Computed values

* Pd_5 cluster on the clean RuO2(110) surface, best structure from the search, no reaction with the substrate: RPBE (remark: the same calculation in r2SCAN+rVV10 missed its lab check; the slab's magnetism may be an artefact; this method wrongly makes the bulk metal magnetic) ΔE per atom relative to bulk metal 0.80 eV
* amorphous In-Zn oxide (In:Zn = 1:5), O atom (bonded to 4 Zn; 3.90 Å from the defect) at interstitial H (charge +1; as a hydroxyl; nearest metals Zn at 2.4 Å, Zn at 2.4 Å, Zn at 2.6 Å, Zn at 2.6 Å and In at 2.7 Å): HSE06 on r2SCAN geometries (remark: such values missed their lab check; a learned potential made the glass) ¹⁷O quadrupole coupling C_Q (eQV_zz/h) -1.08 MHz
* clean m-ZrO2(-111), C atom (bonded to 3 H and Ga, and to Zr of the surface) of intact adsorbed GaMe3, adsorption density 0.75 nm⁻²: PBEsol ΔSCF on r2SCAN+rVV10 geometries (remark: its lab check passed, but had no case like this) binding energy Eb of the carbon 1s level with respect to the vacuum level of the surface without adsorbates (calibrated to one measured line) 288.61 eV
* amorphous InGaZnO4 surface model (OH coverage = 6.9 nm⁻²), band of the Al-O stretch of O bonded to Al and two Zn (one mode per cell) at the reacting site after the step O-AlCl2* + H2O → O-AlCl(OH)* + HCl (earlier: AlCl3 monomer binds at O-H and loses Cl as HCl), cell area 1.2 nm²: DFT (PBEsol) (remark: not checked against measurements; one small patch, and a learned potential made the glass; the product may have lower forms; rough, from few k-points) integrated IR absorption intensity per cell, summed over both in-plane polarisations 160 km/mol
* gaseous Ga2(C5H10N)2(Me)4 (C5H10N has SMILES [NH-]C1CCCC1), from the crystal with space group P21, hypothetical packing copied from the Al analogue: rev-vdW-DF2 dipole moment 0.15 D, lowest harmonic vibrational frequency 23 1/cm, average Ga–C bond length 1.979 Å, average Ga–N bond length 2.040 Å
* an extra Cu atom in amorphous Ta2N, relaxed from the largest voids, mean over sites: RPBE on r2SCAN geometries (remark: the same calculation in r2SCAN missed its lab check; a learned potential made the glass; an estimate, as the glass settled further at some sites; single hops understate the barrier to diffusion) saddle-point energy of the lowest-barrier hop relative to bulk Cu 1.87 eV
* amorphous 1:3:2 indium-gallium-zinc oxide, O atom (bonded to 2 Ga and 2 Zn; to 2 Ga and 1 Zn without the defect; 2.80 Å from the defect) at an O vacancy with one H 3.6 Å away (charge -1; as H on metal; the missing O was bonded to 1 Ga and 3 Zn; the metals nearest to the vacant site are Zn at 1.2 Å, Ga at 1.6 Å, Zn at 2.4 Å, Ga at 3.0 Å and Ga at 3.5 Å): LAK on r2SCAN geometries (remark: such values missed their lab check; a learned potential made the glass; metals trap two of the electrons, and in HSE06 such forms are almost never as stable as charge +1) ¹⁷O quadrupole coupling C_Q (eQV_zz/h) -2.82 MHz
* HfO2 [Pca21], N on O's site next to Ta on Hf's site, in its lowest form at each charge: DD-r2SCAN (remark: the supercell may bias an open shell's anisotropy; not checked against measurements) change in formation energy per unit tensile biaxial strain in the (001) plane for charge state +1 with the Fermi level at the valence band maximum 44 meV/%, strain coefficient of the formation energy for uniaxial stress along [100], tension positive, charge state q = +1, EF = VBM -7 meV/%
* (101) surface of α-cristobalite SiO2 with 4.9 Q³ silanols/nm², band of the wag of CH2 bonded to C and N (mixed with the twist of CH2 bonded to C and N; 2 modes per cell) at the reacting site after the step O-SiMe3* + SiH2(NEt2)2 → O-SiH2(NEt2)* + SiMe3(NEt2) (earlier: SiMe3(NMe2) binds at O-H and loses NMe2 as HNMe2), cell area 1.6 nm²: r2SCAN+rVV10 (remark: the product may have lower forms) fraction of the band's vibrational character from the assigned motion 51 %
* In_i in amorphous In2O3, charge q = +3, average of all cells: PBEsol on r2SCAN geometries (remark: not checked against measurements; a learned potential made the glass; may be too low, as a lower state was found) migration energy barrier to a distance of 10 Å, referenced to the lowest site 1.89 eV
* a-Hf2Si2O5N2, reaction Hf-O + NH3 → Hf-NH2 + H-O of one molecule with one Hf-O bond, at one representative 2.03 Å Hf–O bond, attacked Hf coordinated by 5 O and 1 N, leaving O by 1 Si and 2 Hf at 84° and 131° to that bond: r2SCAN+rVV10 (remark: barely checked against measurements; a learned potential made the glass; other bonds change too; probably about 0.2 eV too low, to judge by coupled cluster on molecules; the search is unsure in glasses with a metal; includes the molecule's move from another atom, where it may react more easily; the attacked bond doesn't fully break) activation energy Ea from the lowest-energy pre-reaction state at the bond 1.70 eV
* Ni3Si [No. 221], Be diffusion via vacancies, occupying the Ni lattice site, associated with a missing Ni atom: RPBE on r2SCAN geometries (remark: the same calculation in r2SCAN missed its lab check; an upper bound) activation energy of diffusion at a fixed vacancy concentration 0.86 eV